Computed values

We ran r2SCAN on Mg2Mn3TiS8 (No. 12) and found that its V_zz at the Mg nucleus is 0.45 ×10²¹ V/m², its (V_xx − V_yy)/V_zz at the Mg site is 0.44, its magnitude of C_Q(Mg) is 2.19 MHz, its max. NQR freq. (Mg) is 0.634 MHz, its V_zz at the Ti nucleus is -2.28 ×10²¹ V/m² and its (V_xx − V_yy)/V_zz at the Ti site is 0.12.